With TASK on r²SCAN geometries, we obtain for the inclusion of four hexagonally stacked layers on (111) in CdS in F-43m (both faces together, repeated every 54 Å) (remark: not checked against measurements; a shift away from the gap comes only from the repetition) a calculated narrowing of the energy gap Eg of 0.013 eV, a valence-band offset relative to the perfect crystal (positive when the edge is higher) of 0.027 eV and a conduction band offset relative to the perfect crystal (positive upward) of 0.015 eV.
Calculations on an isolated system of one neutral potassium atom and one neutral cadmium atom (lowest electronic state found, relative to the separate atoms) with scalar-relativistic LDA (remark: not checked against measurements) yield an interaction energy at a separation of 3.25 Å of -0.189 eV and an interaction energy at a separation of 3.5 Å of -0.231 eV.
With r2SCAN, we obtain for a copper dopant on a gallium site (Cu_Ga) in ZB gallium arsenide (charge -2, atom: Ga with 4 As at 2.42 to 2.47 Å, 4.0 Å from the defect) a net Bader charge on Ga in the ground state of 0.65 e and a change in Ga Bader charge relative to the perfect crystal of -0.02 e.
With DLPNO-CCSD(T)/CBS//B3LYP-D4 plus ωB97M-V/SMD solvation, we obtain for Si-N bond breaking by HF(aq) in a cluster model of polysilazane or H-rich silicon nitride (SiH2(NH2)-NHSiH3) (3 further explicit waters, etchant at 1 mol/L, associative path) (remark: this method missed its lab check; in ωB97M-V/SMD it lies below a neighboring minimum, so is no barrier from that side) a G_rel of the 3rd TS (Si-N bond-breaking step, T = 25 °C, zero at isolated reactants) of -42.4 kJ/mol.
With PBE0-D3(BJ)//ωB97X-D3(BJ), we obtain for the gas-phase dissociation GeH4 → GeH3 + H (remark: not checked against measurements) an energy required to break the bond at T = 0 K of 3.46 eV.
With ωB97M-V/C-PCM//B3LYP-D4, we obtain for the aqueous cleavage of the Si-N bond of Si(NH2)3-NH2 (a cluster model of silicon nitride) by water (helped by H2SO4) (3 further explicit waters, etchant at 1 mol/L, its parts already together, associative path) (remark: this method missed its lab check) a TS4 Gibbs energy ΔG referenced to the separate reactants at 25 °C (Si–N bond rupture) of -74.9 kJ/mol and a G(product complex) − G(separated reactants) at 25 °C of -179.0 kJ/mol.
With LAK on r²SCAN geometries, we obtain for an O atom (bonded to 2 Ga and 1 Zn; to 1 In, 2 Ga and 1 Zn without the defect; 3.22 Å from the defect) at interstitial H (charge +1; as a hydroxyl; nearest metals In at 2.6 Å, In at 2.7 Å, Ga at 3.0 Å, Ga at 3.0 Å and Zn at 3.4 Å) in amorphous InGaZnO4 (a-InGaZnO4) (remark: such values missed their lab check; a learned potential made the glass) a ¹⁷O C_Q of 3.51 MHz.
Calculations on P-3m1 Pt2Al3(01-12) with one adsorbed O atom per cell (151 Å² surface cell) with r²SCAN + Boltzmann transport (remark: this method missed its lab check on pure metals) yield a 1 − p, with p the Fuchs specularity parameter (0 for specular reflection) of 0.610, a Δρ·d per surface, thick-film limit, averaged over current directions of 17.63 μΩ cm nm, a Δρ·d per surface, thick-film limit, I ∥ [2-1-10] of 7.45 μΩ cm nm, a Δρ·d per surface, thick-film limit, I ∥ [01-1-1] of 27.94 μΩ cm nm, a diffuse surface scattering cross section per defect of 14.0 Å² and a defect contribution to resistivity times film thickness, relative to the clean surface and normalized to 1 defect/nm² of 4.03 μΩ cm nm.
Calculations on the reaction Ru(tmm)(CO)3 → Ru(tmm)(CO)2* + CO (Ru(tmm)(CO)3 = tricarbonyl(trimethylenemethane)ruthenium) at a full inhibitor layer of acetic acid (bound by AcOH + OH* → C2H3O2* + H2O; 5.4 per nm²) on OH-terminated amorphous Al2O3 (7.2 OH nm⁻²) (1.11 nm² cell, gas at 10 Pa) with transition-state theory on ωB97M-V//r²SCAN+rVV10 (remark: not checked against measurements; a higher saddle may lie on the way; a surface atom is drawn up, over an unknown barrier; an unconfirmed saddle; one patch of a glass that a learned potential made; the reference layer relaxed to a lower form; the slab has a lower form; with estimated vibrations) yield a log10(k/s⁻¹) from the adsorbed state at 250 °C of -14.0.
Calculations on Re on Mo's site in free-standing monolayer 2H-MoTe2 with rev-vdW-DF2 yield a most stable charge state for EF at midgap of 1 e.
With optB88-vdW, we obtain for A15 Mo3Si in Pm-3n a relative change in optimized cell volume vs. vdW-DF2-B86R (rev-vdW-DF2) of 1.3 %.
Calculations on a surface Mo atom (bonded to 10 Mo, and to Ti of the adsorbate; level with the adsorbate-free surface's top heavy atom; one of 2 alike) beside the adsorbed product of the step Ti(NMe2)4 → Ti(NMe2)3* + NMe2* on bare (110)-oriented molybdenum surface (coverage 0.89 per nm²) with RPBE ΔSCF on r²SCAN+rVV10 geometries (remark: its lab check passed, but had no case like this; the product may have lower forms) yield a binding energy of the Mo 3d5/2 photoemission line (zero at the Fermi level, calibrated using one measured line) of 227.57 eV and an EB(Mo 3d5/2) − EB(substrate Mo 3d5/2) of -0.33 eV.
Calculations on the B(SiH3)Cl⁻ + Cl dissociation channel of electron attachment to an isolated B(SiH3)Cl2 molecule with PBE0-D3(BJ)//ωB97X-D3(BJ) (remark: not checked against measurements; a ground state's spin is unsure) yield a minimum energy thermochemically required for the reaction at 0 K of 4.02 eV.
With r2SCAN, we obtain for a Ga atom (bonded to 4 O at 1.82 to 1.94 Å) in non-crystalline In–Ga–Zn oxide with [In]:[Ga]:[Zn] = 1:2:1 (defect-free, quenched sample 3) (remark: such values missed their lab check; a learned potential made the glass) a ⁷¹Ga C_Q of 20.1 MHz and an EFG asymmetry parameter η of 0.37.
With r²SCAN on r²SCAN+rVV10 geometries, we obtain for a free-standing Hf0.5Zr0.5O2 slab (parent phase: polar orthorhombic Pca21, orientation: (001), cation layers: 8) (polar axis c, Hf and Zr in alternate planes, with 2 × (O replaced by 2 F) on each face per 26 Å² cell, faces named by its polarization as cut) (remark: not checked against measurements; the film left that phase as it relaxed, and what it became depends on the search) a slab excess energy over the bulk crystal and isolated HF and H2O at 0 K, divided by the combined area of both faces of -1.615 J m⁻², a formation energy relative to bulk monoclinic P21/c and gas-phase HF and H2O at 0 K of -277.9 meV per cation and a vacuum level on the side the polarization points toward minus that on the opposite side of 0.00 eV.
Calculations on an yttrium dopant on a boron site (Y_B) in h-boron nitride in P6_3/mmc, No. 194 (in the growth that favours it most, with chemical potentials relative to the elements of -1.69 eV for Y and -0.42 eV for B) with r²SCAN+rVV10 with HSE06 band edges (remark: not converged with the cell's size; not checked against measurements) yield a ΔEf(q = 0) with the Fermi energy at the VBM of 4.57 eV, a ΔEf(q = -1) with the Fermi energy at the VBM of 9.60 eV, a ΔEf(q = -2) with the Fermi energy at the VBM of 15.52 eV and a defect formation energy at mid-gap of 4.57 eV.